DFT results

[a mean-field microkinetic model on r2SCAN+rVV10//rev-vdW-DF2 (worse than guessing on published processes)] Ir grown on Ir(111) by thermal ALD from alternating exposures to (MeCp)Ir(cod) and H2O2, doses: 10 Pa for 2 s then 100 Pa for 10 s, with 5 s purges, cod: 1,5-cyclooctadiene (remark: this model missed its lab check; the model has no sink for the precursor's carbon, so any that stays limits growth; self-limited growth, with solid IrO2 favoured): net GPC (Ir, 300 °C) = 0.16 atoms/nm²